First-principles data

According to r²SCAN+U, Cu2FeO4 [#74] (remark: without scattering by spins) has a lattice thermal conductivity along a at 300 K by the Boltzmann equation in r2SCAN+U of 6.20 W/(m K), a lattice thermal conductivity along b at 300 K by the Boltzmann equation in r2SCAN+U of 5.41 W/(m K), a lattice thermal conductivity along c at 300 K by the Boltzmann equation in r2SCAN+U of 5.27 W/(m K), a lattice thermal conductivity in its best direction at 300 K by the Boltzmann equation in r2SCAN+U of 6.21 W/(m K) and a mean lattice thermal conductivity with one isotope of each element at 300 K by the Boltzmann equation in r2SCAN+U of 5.65 W/(m K).
According to r²SCAN+U, CdMn2O4 [I41/amd] (remark: without scattering by spins) has a lattice thermal conductivity along a at 300 K by the Boltzmann equation in r2SCAN+U of 10.53 W/(m K), a lattice thermal conductivity along b at 300 K by the Boltzmann equation in r2SCAN+U of 10.53 W/(m K), a lattice thermal conductivity along c at 300 K by the Boltzmann equation in r2SCAN+U of 5.39 W/(m K), a lattice thermal conductivity in its best direction at 300 K by the Boltzmann equation in r2SCAN+U of 10.53 W/(m K) and a mean lattice thermal conductivity with one isotope of each element at 300 K by the Boltzmann equation in r2SCAN+U of 8.90 W/(m K).
According to r²SCAN+U, Mg2Ge3O8 [#186] has a lattice thermal conductivity along a at 300 K by the Boltzmann equation in r2SCAN+U of 15.48 W/(m K), a lattice thermal conductivity along b at 300 K by the Boltzmann equation in r2SCAN+U of 15.48 W/(m K), a lattice thermal conductivity along c at 300 K by the Boltzmann equation in r2SCAN+U of 9.85 W/(m K), a lattice thermal conductivity in its best direction at 300 K by the Boltzmann equation in r2SCAN+U of 15.48 W/(m K), a free path beyond which half of the heat is carried at 300 K by the Boltzmann equation in r2SCAN+U of 62.7 nm and a mean lattice thermal conductivity with one isotope of each element at 300 K by the Boltzmann equation in r2SCAN+U of 14.01 W/(m K).
According to r²SCAN+U, MnTa2O6 [P42/mnm] (remark: without scattering by spins) has a lattice thermal conductivity along a at 300 K by the Boltzmann equation in r2SCAN+U of 6.79 W/(m K), a lattice thermal conductivity along b at 300 K by the Boltzmann equation in r2SCAN+U of 6.79 W/(m K), a lattice thermal conductivity along c at 300 K by the Boltzmann equation in r2SCAN+U of 6.20 W/(m K), a lattice thermal conductivity in its best direction at 300 K by the Boltzmann equation in r2SCAN+U of 6.79 W/(m K) and a mean lattice thermal conductivity with one isotope of each element at 300 K by the Boltzmann equation in r2SCAN+U of 6.60 W/(m K).
According to r²SCAN+U, BaGd2NiO5 [#71] (remark: without scattering by spins) has a lattice thermal conductivity along a at 300 K by the Boltzmann equation in r2SCAN+U of 3.76 W/(m K), a lattice thermal conductivity along b at 300 K by the Boltzmann equation in r2SCAN+U of 2.87 W/(m K), a lattice thermal conductivity along c at 300 K by the Boltzmann equation in r2SCAN+U of 2.30 W/(m K), a lattice thermal conductivity in its best direction at 300 K by the Boltzmann equation in r2SCAN+U of 3.76 W/(m K) and a mean lattice thermal conductivity with one isotope of each element at 300 K by the Boltzmann equation in r2SCAN+U of 2.98 W/(m K).
At the r²SCAN+U level, MgCo2Mn2O8 [#44] (remark: without scattering by spins) shows a lattice thermal conductivity along a at 300 K by the Boltzmann equation in r2SCAN+U of 42.24 W/(m K), a lattice thermal conductivity along b at 300 K by the Boltzmann equation in r2SCAN+U of 48.46 W/(m K), a lattice thermal conductivity along c at 300 K by the Boltzmann equation in r2SCAN+U of 41.69 W/(m K), a lattice thermal conductivity in its best direction at 300 K by the Boltzmann equation in r2SCAN+U of 48.46 W/(m K) and a mean lattice thermal conductivity with one isotope of each element at 300 K by the Boltzmann equation in r2SCAN+U of 44.38 W/(m K).
At the r²SCAN+U level, ilmenite-type CuVO3 [R-3] shows a lattice thermal conductivity along a at 300 K by the Boltzmann equation in r2SCAN+U of 4.18 W/(m K), a lattice thermal conductivity along b at 300 K by the Boltzmann equation in r2SCAN+U of 4.18 W/(m K), a lattice thermal conductivity along c at 300 K by the Boltzmann equation in r2SCAN+U of 2.20 W/(m K), a lattice thermal conductivity in its best direction at 300 K by the Boltzmann equation in r2SCAN+U of 4.18 W/(m K), a free path beyond which half of the heat is carried at 300 K by the Boltzmann equation in r2SCAN+U of 15.4 nm and a mean lattice thermal conductivity with one isotope of each element at 300 K by the Boltzmann equation in r2SCAN+U of 3.52 W/(m K).
At the r²SCAN+U level, spiroffite (Mn2Te3O8) (remark: without scattering by spins) shows a lattice thermal conductivity along a at 300 K by the Boltzmann equation in r2SCAN+U of 2.05 W/(m K), a lattice thermal conductivity along b at 300 K by the Boltzmann equation in r2SCAN+U of 1.66 W/(m K), a lattice thermal conductivity along c at 300 K by the Boltzmann equation in r2SCAN+U of 2.05 W/(m K), a lattice thermal conductivity in its best direction at 300 K by the Boltzmann equation in r2SCAN+U of 2.43 W/(m K) and a mean lattice thermal conductivity with one isotope of each element at 300 K by the Boltzmann equation in r2SCAN+U of 1.88 W/(m K).